Simulation summary

- orthorhombic CdKCl₃ (Pnma, No. 62), (0 1 0) slab, film thickness 6.1 Å: DFT-HSE06 valence band maximum below the vacuum level 8.14 eV
- trigonal MoSnCdO₆ (P312, No. 149), (112̄0) slab, film thickness 10.7 Å: revTPSS valence band maximum below the vacuum level 7.43 eV
- tetragonal TaAlO₄ (I4₁md, No. 109), (1 1 0) slab, film thickness 9.2 Å: DFT-PBE valence band maximum below the vacuum level 7.95 eV
- scheelite VLuO₄, (0 0 1) slab, film thickness 5.5 Å: DFT-PBE valence band maximum below the vacuum level 7.38 eV
- TiCdCl₆, isolated sheet: DFT-r2SCAN valence band maximum below the vacuum level 8.17 eV
- trigonal ordered In₀.₅Ga₀.₅Se (P3m1, No. 156), isolated sheet, 2L: DFT (LDA) (remark: doubtful) valence band maximum below the vacuum level 5.47 eV
- rhombohedral ZnSnSe₂ (R3m, No. 160), isolated sheet, 2L: HSE06@PBE (remark: doubtful) valence band maximum below the vacuum level 5.18 eV
- rhombohedral YNaO₂ (R3̄m, No. 166), (112̄0) slab, film thickness 6.8 Å: DFT-PBE valence band maximum below the vacuum level 4.23 eV